Crystal  Case  Functional  Remark  Stable charge state at the VBM of amorphous Si3N4 [e]  q(EF = E_CBM), a-Si3N4 [e]
substitutional N_O near the interface of SiO2 on a Si3N4 substrate  within a-SiO2, 5.2 Å beyond interface 2, first shell of 2 Si  DFT-r2SCAN  one site in one model; shallow levels aren't counted  0.00  -1